DFT results

Within DFT (LDA), 3R-MoS2 in R3m (+0.75% biaxial strain in the (0001) plane) is found to have a strain energy of 1.744 meV/atom and a half-trace of the in-plane stress tensor (compression negative) of 2.184 GPa.
W2Ti2S3Se5 in P3m1 was studied in DFT (LDA), where its density of states N(E) averaged over approximately EF ± 0.4 eV equals 0.293 states/eV per atom.
SnSi₁₁ in R3, rhombohedral was studied in PET-OMat-S (machine-learned potential), where its lowest optical phonon frequency at Γ (imaginary shown as negative) equals 87.41 1/cm.
bcc Fe was studied in LDA (VWN), where its net magnetic moment μ equals 2.17 Bohr magnetons per atom. Experimentally, Fe (Im-3m) has a saturation moment per atom of 2.22 μB (ground state).
Mn₆FeNi₇ in P4/mmm, tetragonal (-1.5% biaxial strain in the (001) plane) was studied in DFT-PBE, where its density of states N(E) averaged over approximately EF ± 0.4 eV equals 0.852 states/eV per atom, its spin polarization ratio near the Fermi energy equals -52.25 %, its maximum local spin moment equals 3.530 μB and its half-trace of the in-plane stress tensor (compression negative) equals 0.353 GPa.
Within DFT-PBE, CdMnTi₂O₆ in R3̄, rhombohedral (R-3 order with 100% unlike pairs) is found to have a net magnetic moment μ of 0.50 Bohr magnetons per atom.
BaCdF₂Cl₂ in R3̄m, rhombohedral was studied in HSE06@PBE, where its calculated energy gap equals 4.60 eV.
Within optB88-vdW, ScGaO3 in Pnma (+1.5% uniaxial strain along [001], other dimensions held) is found to have a calculated smallest direct gap of 3.876 eV.
Within DFT-PBE, InGaScAlO₆ in Cm, monoclinic (+1.5% biaxial strain in the (001) plane) is found to have a lattice parameter a of 13.19 Å, a b of 3.248 Å, a unit-cell edge length c of 5.961 Å, a crystallographic density Dx of 4.691 g/cm³, an average nearest-neighbour interatomic distance of 1.888 Å and a minimum first-shell distance around Sc of 2.052 Å.
Within revTPSS, SnSi2C3 in P3m1 is found to have a calculated smallest direct gap of 1.632 eV.
Within DFT (LDA), In₃GaSe₂S₂ in R3m, rhombohedral (-1.5% biaxial strain in the (0001) plane, other dimensions held) is found to have a hole effective mass mh* harmonically averaged over directions of 0.208 m_e.
CdZnO₂ in P3m1, trigonal (-1% biaxial strain in the (0001) plane) was studied in DFT-PBEsol, where its strain energy equals 1.377 meV/atom and its half-trace of the in-plane stress tensor (compression negative) equals -1.443 GPa.